r2SCAN run on K3NaMoWO8 [P3m1] finished: maximum phonon frequency at Γ (simulation cell) = 958.9 cm-1
r2SCAN run on YZr2NbO8 [I-4] finished: computed minimum direct energy gap = 4.077 eV